Simulation summary

compound & space group & method & magnetic moment [Bohr magnetons per atom] \\
\hline
HgNi2Br6 & P-31m & r2SCAN+U+rVV10 & 0.00 \\